o-HfO2 (Pca21), tungsten on the hafnium site, charge -2, spin 1, about C1 symmetry, nucleus: Hf with 7 O at 2.06 to 2.21 Å, 3.45 Å from the atom with the most spin / PBEsol on HSE06 geometries (remark: hardly checked against measurements for such a metal; this charge is never the stable one; the electron may be partly the host's own; the isotropic part lacks core polarization) / isotropic ¹⁷⁷Hf hyperfine coupling a: 7.72 MHz / axial ¹⁷⁷Hf hyperfine coupling b (A∥ = a + 2b): 0.23 MHz